First-principles data

When Al2 Pt2 Si1 in P3̄m1 is calculated with rev-vdW-DF2, the net spin moment is 0.00 Bohr magnetons per atom.
We ran r2SCAN meta-GGA on YCd2SbO6 in R3 and found that its net spin moment is 0.00 Bohr magnetons per atom.
We ran DFT (PBEsol) on CaMg2Si3 in P6/mmm and found that its net spin moment is 0.00 Bohr magnetons per atom.
When H1 Li1 Se1 in Cc is calculated with r²SCAN+rVV10, the net spin moment is 0.00 Bohr magnetons per atom.
We ran r2SCAN meta-GGA on CsCl-type CaPd and found that its net spin moment is 0.00 Bohr magnetons per atom.
When As1 Ca5 Cl7 in R3̄m is calculated with r2SCAN meta-GGA, the net spin moment is 0.00 Bohr magnetons per atom.
We ran r2SCAN meta-GGA on B4 O7 Sr1 in Pmn2₁ and found that its net spin moment is 0.00 Bohr magnetons per atom.
When As1 F1 Ra1 Zn1 in P4/nmm is calculated with r²SCAN+rVV10, the net spin moment is 0.00 Bohr magnetons per atom.
When In1 P1 S4 in Pc is calculated with r²SCAN+rVV10, the net spin moment is 0.00 Bohr magnetons per atom.
When B3 Li1 Na2 O6 in C2/c is calculated with r2SCAN meta-GGA, the net spin moment is 0.00 Bohr magnetons per atom.
When Be1 Ta2 in I4/mcm is calculated with r2SCAN meta-GGA, the net spin moment is 0.00 Bohr magnetons per atom.
We ran r2SCAN meta-GGA on Hg1 In1 Rh3 Sc1 in P3m1 and found that its net spin moment is 0.00 Bohr magnetons per atom.
When Al1 Li1 Mg4 P4 in P3m1 is calculated with r2SCAN meta-GGA, the net spin moment is 0.00 Bohr magnetons per atom.
When Al1 Rh2 Sc1 in Fm3̄m is calculated with DFT (PBEsol), the net spin moment is 0.00 Bohr magnetons per atom.
When B4 Np1 Tc1 in Cmmm is calculated with r2SCAN meta-GGA, the net spin moment is 0.00 Bohr magnetons per atom.
When Ca1 O2 Pb1 in P4/nmm is calculated with r2SCAN meta-GGA, the net spin moment is 0.00 Bohr magnetons per atom.